{"formula": "amorphous In-Ga-Zn oxide (In:Ga:Zn = 1:4:1)", "case": "Ga atom (bonded to 5 O; 3.81 Å from the defect) at interstitial H (charge -1; as a hydroxyl; nearest metals Ga at 2.3 Å, Zn at 2.6 Å, Ga at 2.6 Å, In at 2.8 Å and Zn at 2.9 Å)", "xc": "LAK on r²SCAN geometries", "remark": "such values missed their lab check; a learned potential made the glass; metals trap two of the electrons, and in HSE06 such forms are almost never as stable as charge +1; includes a lasting rearrangement of the glass", "⁷¹Ga NMR quadrupolar coupling parameter C_Q [MHz]": -10.3}
{"formula": "a-In–Ga–Zn–O with cation ratio In:Ga:Zn = 3:2:1", "case": "Ga atom (bonded to 4 O; 3.88 Å from the defect) at interstitial H (charge -1; as H on metal; nearest metals In at 1.8 Å, In at 2.2 Å, Zn at 2.8 Å, In at 3.2 Å and Ga at 3.4 Å)", "xc": "LAK on r²SCAN geometries", "remark": "such values missed their lab check; a learned potential made the glass; usually not the lowest form at this charge", "⁷¹Ga NMR quadrupolar coupling parameter C_Q [MHz]": -16.0}
{"formula": "a-In–Ga–Zn–O with cation ratio In:Ga:Zn = 4:1:1", "case": "Ga atom (bonded to 4 O; 3.92 Å from the defect) at interstitial H (charge -1; as H on metal; nearest metals Zn at 1.8 Å, In at 1.8 Å, Zn at 3.2 Å, Ga at 3.4 Å and Ga at 3.7 Å)", "xc": "HSE06 on r²SCAN geometries", "remark": "such values missed their lab check; a learned potential made the glass; usually not the lowest form at this charge; includes a lasting rearrangement of the glass", "⁷¹Ga NMR quadrupolar coupling parameter C_Q [MHz]": 23.2}
{"formula": "amorphous In-Ga-Zn oxide (In:Ga:Zn = 2:3:1)", "case": "Ga atom (bonded to 5 O; 3.55 Å from the defect) at an O vacancy (charge +2; the missing O was bonded to 1 In and 2 Ga; nearest metals Ga at 2.4 Å, In at 2.5 Å, Ga at 3.4 Å, In at 3.4 Å and Ga at 3.4 Å)", "xc": "LAK on r²SCAN geometries", "remark": "such values missed their lab check; a learned potential made the glass; includes a lasting rearrangement of the glass; the sign means little, as η is near 1", "⁷¹Ga NMR quadrupolar coupling parameter C_Q [MHz]": 12.9}
{"formula": "amorphous InGaZnO4 of low density (4.75 g/cm³)", "case": "Ga atom (neighbours O at 1.86, 1.89 and 1.90 Å; H at 1.57 Å; nearest metal In at 3.00 Å; 1.57 Å from the defect) at an O vacancy holding one H (charge -1; as H on metal; the missing O was bonded to 2 In, 1 Ga and 1 Zn; nearest metals In at 1.7 Å, Ga at 2.0 Å, In at 2.4 Å, Zn at 2.7 Å and Zn at 3.4 Å)", "xc": "r2SCAN", "remark": "such values missed their lab check; a learned potential made the glass; it may ionize in a larger cell; metals trap two of the electrons, and in HSE06 such forms are almost never as stable as charge +1", "⁷¹Ga NMR quadrupolar coupling parameter C_Q [MHz]": -16.1, "quadrupolar asymmetry parameter ηQ": 0.59}
{"formula": "amorphous Ga2O3", "case": "Ga atom (bonded to 4 O; 3.19 Å from the defect) at interstitial H (charge -1; as a hydroxyl; nearest metals Ga at 2.5 Å, Ga at 2.6 Å, Ga at 2.9 Å, Ga at 3.2 Å and Ga at 3.2 Å)", "xc": "LAK on r²SCAN geometries", "remark": "such values missed their lab check; a learned potential made the glass; it may ionize in a larger cell; metals trap two of the electrons", "⁷¹Ga NMR quadrupolar coupling parameter C_Q [MHz]": -14.9}
{"formula": "amorphous In-Ga-Zn oxide (In:Ga:Zn = 1:3:2)", "case": "Ga atom (bonded to 4 O at 1.83 to 1.85 Å) (the lower in coupling of 2 such), defect-free, quenched sample 8", "xc": "r2SCAN", "remark": "such values missed their lab check; a learned potential made the glass", "⁷¹Ga NMR quadrupolar coupling parameter C_Q [MHz]": 11.3, "quadrupolar asymmetry parameter ηQ": 0.15}
{"formula": "amorphous In-Ga oxide (In:Ga = 1:5)", "case": "Ga atom (bonded to 6 O at 1.86 to 2.15 Å), defect-free, quenched sample 7", "xc": "r2SCAN", "remark": "such values missed their lab check; a learned potential made the glass", "⁷¹Ga NMR quadrupolar coupling parameter C_Q [MHz]": -25.5, "quadrupolar asymmetry parameter ηQ": 0.37}
{"formula": "amorphous gallium zinc oxide with an atomic Ga:Zn ratio of 2:1", "case": "Ga atom (bonded to 4 O at 1.83 to 1.88 Å), defect-free, quenched sample 7", "xc": "HSE06 on r²SCAN geometries", "remark": "such values missed their lab check; a learned potential made the glass", "⁷¹Ga NMR quadrupolar coupling parameter C_Q [MHz]": 11.5}
{"formula": "amorphous indium gallium oxide with an atomic In:Ga ratio of 2:1", "case": "Ga atom (with a share of the trapped electrons; neighbours O at 1.93, 1.93, 2.01 and 2.05 Å; nearest metal In at 2.86 Å; 1.86 Å from the defect) at an O vacancy (charge 0; the missing O was bonded to 1 In and 2 Ga; nearest metals In at 1.5 Å, Ga at 1.9 Å, In at 3.2 Å, Ga at 3.2 Å and Ga at 3.4 Å)", "xc": "LAK on r²SCAN geometries", "remark": "such values missed their lab check; a learned potential made the glass; includes a lasting rearrangement of the glass", "⁷¹Ga NMR quadrupolar coupling parameter C_Q [MHz]": -11.3, "quadrupolar asymmetry parameter ηQ": 0.56}
{"formula": "amorphous gallium zinc oxide with an atomic Ga:Zn ratio of 5:1", "case": "Ga atom (bonded to 4 O; 3.91 Å from the defect) (the higher in coupling of 2 such) at interstitial H (charge -1; as H on metal; nearest metals Ga at 1.6 Å, Ga at 1.7 Å, Ga at 2.8 Å, Ga at 3.0 Å and Ga at 3.1 Å)", "xc": "r2SCAN", "remark": "such values missed their lab check; a learned potential made the glass; usually not the lowest form at this charge", "⁷¹Ga NMR quadrupolar coupling parameter C_Q [MHz]": 23.6, "quadrupolar asymmetry parameter ηQ": 0.48}
{"formula": "a-In–Ga–Zn–O with cation ratio In:Ga:Zn = 1:3:6", "case": "Ga atom (bonded to 4 O; 3.87 Å from the defect) at interstitial H (charge -1; as H on metal; nearest metals Zn at 1.7 Å, Ga at 1.7 Å, Zn at 2.5 Å, Zn at 2.9 Å and Zn at 3.1 Å)", "xc": "r2SCAN", "remark": "such values missed their lab check; a learned potential made the glass; usually not the lowest form at this charge", "⁷¹Ga NMR quadrupolar coupling parameter C_Q [MHz]": -17.9, "quadrupolar asymmetry parameter ηQ": 0.70}
{"formula": "a-In–Ga–Zn–O with cation ratio In:Ga:Zn = 2:1:3", "case": "Ga atom (bonded to 4 O; 3.67 Å from the defect) at an O vacancy holding one H (charge +1; as H on metal; the missing O was bonded to 2 In and 2 Zn; nearest metals Zn at 2.0 Å, In at 2.3 Å, In at 2.3 Å, Zn at 3.0 Å and Zn at 3.1 Å)", "xc": "HSE06 on r²SCAN geometries", "remark": "such values missed their lab check; a learned potential made the glass", "⁷¹Ga NMR quadrupolar coupling parameter C_Q [MHz]": -9.2}
{"formula": "amorphous indium gallium oxide with an atomic In:Ga ratio of 3:1", "case": "Ga atom (bonded to 4 O; 3.99 Å from the defect) at an O vacancy (charge 0; the missing O was bonded to 2 In and 2 Ga; nearest metals Ga at 1.7 Å, In at 2.3 Å, Ga at 2.4 Å, In at 2.5 Å and Ga at 3.5 Å)", "xc": "r2SCAN", "remark": "such values missed their lab check; a learned potential made the glass; the structure isn't a minimum in HSE06; it may ionize in a larger cell", "⁷¹Ga NMR quadrupolar coupling parameter C_Q [MHz]": -10.6, "quadrupolar asymmetry parameter ηQ": 0.83}
{"formula": "amorphous gallium zinc oxide with an atomic Ga:Zn ratio of 1:1", "case": "Ga atom (bonded to 4 O; 3.84 Å from the defect) at interstitial H (charge -1; as H on metal; nearest metals Zn at 1.6 Å, Zn at 2.2 Å, Zn at 2.4 Å, Zn at 2.8 Å and Ga at 2.8 Å)", "xc": "HSE06 on r²SCAN geometries", "remark": "such values missed their lab check; a learned potential made the glass; usually not the lowest form at this charge; includes a lasting rearrangement of the glass", "⁷¹Ga NMR quadrupolar coupling parameter C_Q [MHz]": -11.0}
{"formula": "amorphous indium gallium oxide with an atomic In:Ga ratio of 1:2", "case": "Ga atom (bonded to 4 O at 1.78 to 1.87 Å), defect-free, quenched sample 8", "xc": "HSE06 on r²SCAN geometries", "remark": "such values missed their lab check; a learned potential made the glass; the sign means little, as η is near 1", "⁷¹Ga NMR quadrupolar coupling parameter C_Q [MHz]": -18.7}